First-principles data

The (131) face of Ba2Y3Te6 (C2/m) was studied in r²SCAN+rVV10, where its work function equals 2.96 eV.
Within r2SCAN, the (101) face of Ba2Ag2O5 (Pbam) is found to have a γ_surf of 0.89 J m⁻².
Within r2SCAN, the (01-12) face of Y2ThO4ClF (P-3m1) (remark: perhaps lowered by a distortion) is found to have a γ_surf of 0.56 J m⁻².
The (001) face of Sr5Ir4As4Br2F4 (I4mm) was studied in r²SCAN+rVV10, where its γ_surf equals 0.27 J m⁻².
Within DD-RSH-CAM with spin-orbit coupling, BeGeAs2 (Pna21) is found to have a theoretical minimum direct energy gap less the fundamental gap with the dielectric-dependent range-separated hybrid DD-RSH-CAM of 0.34 eV.
Within r2SCAN, NdCu2Si2 (I4/mmm) (remark: 4f moments left out) is found to have a net magnetic moment μ of 0.00 μ_B/atom.
Within r2SCAN, Sc2MgZrAs4 (I4/mmm) is found to have a heat of formation of -1.28 eV per atom.
Within a learned potential (on structures that it relaxed and DFT didn't), disodium metasilicate (Cmc21) (ion: H, by: interstitial, directions: 1) is found to have an Em (H_i, lowest-barrier path, MLIP) of 0.43 eV.